First-principles data

N_3≡Zn configuration, Zn substituting for the dangling-bond Ga, near the interface of Si3N4 on the polar GaN faces, 0.6 Å into the GaN from its (0001) gallium-face interface with Si3N4 (interface 1) by HSE06 (remark: one site in one model; a hybrid's energy for a metal is a doubtful reference; not checked against measurements) → passivation reaction energy (negative if exothermic) exchanging atoms with hcp Zn and α-Ga (Fermi level at mid-gap of GaN) 0.47 eV